Calculated properties

## Mg6AgSb [Amm2]
PET-OMat-S (machine-learned potential) results
lowest optical phonon at the zone centre (negative if imaginary): 40.48 cm⁻¹